DFT results

Task: estimate the TASK result for a Si vacancy near the interface of SiO2 on Si0.75Ge0.25(001) strained to Si (7.8 Å into the Si0.75Ge0.25 from interface 1, at a site bonded to 1 Ge + 3 Si) (remark: one site in one model; the same calculation in HSE06 missed its lab check).
Answer: defect transition level (0/-1) above EV of Si0.75Ge0.25 0.22 eV and defect transition level (-1/-2) above EV of Si0.75Ge0.25 0.52 eV